Simulation summary

4H-silicon carbide, S-on-C substitution paired with a vanadium-on-Si substitution, 4H polytype, charge +2, Cs but nearly C3v symmetry, atom: the defect's S, with 3 Si and 1 V as neighbours by HSE06 at r2SCAN's lattice → Einstein wavenumber ν̃_E in the stiffest direction with the remaining atoms held fixed 402 cm-1
low quartz (silica), F–Mg defect pair (FO–MgSi), charge -1, C1 symmetry, atom: the defect's F, with 1 Si and 1 Mg as neighbours by PBEsol at r2SCAN's lattice → Einstein wavenumber ν̃_E in the stiffest direction with the remaining atoms held fixed 654 cm-1
silicon, Be interstitial defect (Be_i), charge +2, Td symmetry, atom: the defect's Be, with 10 Si as neighbours by HSE06 at r2SCAN's lattice → highest single-atom vibrational wavenumber in a 64-site cell with one k-point and all other atoms frozen 228 cm-1
beta-silicon nitride, Si–H defect pair (Si_N–H_i), charge 0, C1 but nearly Cs symmetry, atom: the defect's H, with 1 Si as neighbours by r2SCAN → Einstein wavenumber ν̃_E in the stiffest direction with the remaining atoms held fixed 2223 cm-1, second-highest vibrational wavenumber from the single-atom partial Hessian (all other atoms frozen) 814 cm-1, Einstein wavenumber along the softest principal axis (all other atoms fixed) 634 cm-1
m-hafnia, C interstitial defect (C_i), charge +1, C1 symmetry, atom: the defect's C, with 2 O and 2 Hf as neighbours by r2SCAN → Einstein wavenumber ν̃_E in the stiffest direction with the remaining atoms held fixed 882 cm-1, second-highest vibrational wavenumber from the single-atom partial Hessian (all other atoms frozen) 730 cm-1, Einstein wavenumber along the softest principal axis (all other atoms fixed) 438 cm-1
HfSiO4 (space group I41/amd), Si on Hf's site, charge -1, C1 symmetry, atom: the defect's Si, with 3 O as neighbours by r2SCAN → Einstein wavenumber ν̃_E in the stiffest direction with the remaining atoms held fixed 458 cm-1, second-highest vibrational wavenumber from the single-atom partial Hessian (all other atoms frozen) 407 cm-1, Einstein wavenumber along the softest principal axis (all other atoms fixed) 368 cm-1
monoclinic zirconium dioxide, vacancy–H defect pair (V_Zr–H_i), charge -3, C1 symmetry, atom: the defect's H, with 1 O as neighbours by r2SCAN (remark: the structure may be metastable in r2SCAN) → Einstein wavenumber ν̃_E in the stiffest direction with the remaining atoms held fixed 3251 cm-1, second-highest vibrational wavenumber from the single-atom partial Hessian (all other atoms frozen) 936 cm-1, Einstein wavenumber along the softest principal axis (all other atoms fixed) 672 cm-1
zinc blende Si0.5Ge0.5, vacancy–H defect pair (V_Si–H_i), an ordered alloy, charge -1, C3v symmetry, atom: the defect's H, with 1 Ge as neighbours by r2SCAN (remark: the ground state's spin is unsure; another spin is lower in r2SCAN) → Einstein wavenumber ν̃_E in the stiffest direction with the remaining atoms held fixed 2028 cm-1, second-highest vibrational wavenumber from the single-atom partial Hessian (all other atoms frozen) 527 cm-1, Einstein wavenumber along the softest principal axis (all other atoms fixed) 510 cm-1
sinoite (disilicon dinitride oxide), H–H defect pair (H_i–H_i), charge 0, Cs symmetry, atom: the other of the defect's two H, with 1 H as neighbours by r2SCAN → Einstein wavenumber ν̃_E in the stiffest direction with the remaining atoms held fixed 3183 cm-1, second-highest vibrational wavenumber from the single-atom partial Hessian (all other atoms frozen) 523 cm-1, Einstein wavenumber along the softest principal axis (all other atoms fixed) 515 cm-1
α-aluminum oxide, Si-on-Al substitution (SiAl), charge +1, C3 symmetry, atom: the defect's Si, with 6 O as neighbours by PBEsol at r2SCAN's lattice → Einstein wavenumber ν̃_E in the stiffest direction with the remaining atoms held fixed 524 cm-1
bixbyite indium(III) oxide, C–C defect pair (CO–CO), charge +4, C1 symmetry, atom: the defect's C nearest to O, with 2 O and 1 C as neighbours by r2SCAN (remark: further local modes may be missing) → Einstein wavenumber ν̃_E in the stiffest direction with the remaining atoms held fixed 1183 cm-1, second-highest vibrational wavenumber from the single-atom partial Hessian (all other atoms frozen) 1026 cm-1, Einstein wavenumber along the softest principal axis (all other atoms fixed) 694 cm-1
wurtzite GaN (space group P63mc), interstitial H next to interstitial H, charge 0, C3v symmetry, atom: one of the defect's two H, with 1 H as neighbours by r2SCAN → Einstein wavenumber ν̃_E in the stiffest direction with the remaining atoms held fixed 3160 cm-1, second-highest vibrational wavenumber from the single-atom partial Hessian (all other atoms frozen) 1081 cm-1, Einstein wavenumber along the softest principal axis (all other atoms fixed) 1073 cm-1
aluminum nitride, C–H defect pair (C_N–H_i), charge 0, Cs symmetry, atom: the defect's H, with 1 C as neighbours by r2SCAN → Einstein wavenumber ν̃_E in the stiffest direction with the remaining atoms held fixed 2951 cm-1, second-highest vibrational wavenumber from the single-atom partial Hessian (all other atoms frozen) 816 cm-1, Einstein wavenumber along the softest principal axis (all other atoms fixed) 775 cm-1
ordered Hf0.5Zr0.5O2 (space group Pc), vacancy–H defect pair (V_O–H_i), polar orthorhombic phase, Hf and Zr in alternate (001) planes, charge -2, at a 3-fold site of O, C1 symmetry, atom: the defect's H, with 2 Zr, 1 Hf and 2 O as neighbours by r2SCAN → Einstein wavenumber ν̃_E in the stiffest direction with the remaining atoms held fixed 1580 cm-1, second-highest vibrational wavenumber from the single-atom partial Hessian (all other atoms frozen) 1155 cm-1, Einstein wavenumber along the softest principal axis (all other atoms fixed) 752 cm-1
cubic yttria (space group Ia-3), Al–vacancy defect pair (AlY–VY), charge -3, C1 symmetry, atom: the defect's Al, with 4 O as neighbours by r2SCAN → Einstein wavenumber ν̃_E in the stiffest direction with the remaining atoms held fixed 514 cm-1, second-highest vibrational wavenumber from the single-atom partial Hessian (all other atoms frozen) 449 cm-1, Einstein wavenumber along the softest principal axis (all other atoms fixed) 390 cm-1
2H-molybdenum disulphide (space group P63/mmc), P–H defect pair (P_S–H_i), 2H polytype, at the measured lattice, charge 0, C3v symmetry, atom: the defect's H, with 1 P as neighbours by r2SCAN → Einstein wavenumber ν̃_E in the stiffest direction with the remaining atoms held fixed 2446 cm-1, second-highest vibrational wavenumber from the single-atom partial Hessian (all other atoms frozen) 572 cm-1, Einstein wavenumber along the softest principal axis (all other atoms fixed) 570 cm-1
monoclinic gallium(III) oxide, C–H defect pair (C_O–H_i), charge -1, at a 3-fold site of O, Cs symmetry, atom: the defect's C, with 1 H and 3 Ga as neighbours by r2SCAN → Einstein wavenumber ν̃_E in the stiffest direction with the remaining atoms held fixed 977 cm-1, second-highest vibrational wavenumber from the single-atom partial Hessian (all other atoms frozen) 842 cm-1, Einstein wavenumber along the softest principal axis (all other atoms fixed) 694 cm-1
wurtzite ZnO (space group P63mc), Cu on Zn's site next to F on O's site, charge +1, Cs symmetry, atom: the defect's F, with 3 Zn and 1 Cu as neighbours by r2SCAN → Einstein wavenumber ν̃_E in the stiffest direction with the remaining atoms held fixed 295 cm-1, second-highest vibrational wavenumber from the single-atom partial Hessian (all other atoms frozen) 289 cm-1, Einstein wavenumber along the softest principal axis (all other atoms fixed) 198 cm-1
diamond (carbon), N–S defect pair (NC–SC), charge +1, C3v symmetry, atom: the defect's N, with 3 C as neighbours by PBEsol at r2SCAN's lattice → Einstein wavenumber ν̃_E in the stiffest direction with the remaining atoms held fixed 1018 cm-1